formula  symmetry  case  method  remark  work function Φ [eV]
Ta6Ru5Rh  C2/m  (110) surface, 8.1 Å film  MS1  -  4.16
(110)-oriented TiRuRhAl surface  F-43m  8.5 Å slab  DFT-HSE06  -  4.33
(001)-oriented Mg4YAg surface  Pmma  22.9 Å slab  DFT-HSE06  -  3.31
Rb2NaMnF6  -  thin (100)-oriented layer, thickness ~12 Å, Br replacing the outermost F atoms  HSE12  doubtful: this k-mesh is coarse for a metal  5.34
(110)-oriented Mo4Cr5 surface  I4/mmm  18.9 Å slab  DFT-r2SCAN  -  4.70
(10-10)-oriented ZrNi2Sn surface  P63/mmc  3.7 Å slab  DFT-r2SCAN  -  3.63
δ-TiH2  Fm-3m  (111) surface, 12.6 Å film  DFT-r2SCAN  -  4.08
(100)-oriented FeIrPt6 surface  I4/mmm  5.8 Å slab  DFT-HSE06  doubtful  5.36